r²SCAN+rVV10 predicts that Cm₂BrCl₅ (Pm) has a nearest neighbours (Cm–Cl) of 2.84 Å and a nearest neighbours (Cm–Br) of 2.99 Å. r²SCAN+rVV10 gives C₁₆H₃₀Cl₄N₄O₂U (P1̄) a nearest neighbours (H–C) of 1.08 Å, a nearest neighbours (N–C) of 1.33 Å, a nearest neighbours (U–O) of 1.78 Å and a nearest neighbours (H–Cl) of 2.52 Å.